compound	system	functional	remark	log10 θeq of the intact molecule at 250 °C, neglecting reactions
amorphous SiO2 with 4.1 OH per nm²	dimethylbis(methylcyclopentadienyl)hafnium adsorbed, 1.45 nm² cell, gas at 10 Pa	transition-state theory on HSE06-D3(BJ)//r2SCAN+rVV10	not checked against measurements; one patch of a glass that a learned potential made; the slab has a lower form	-2.6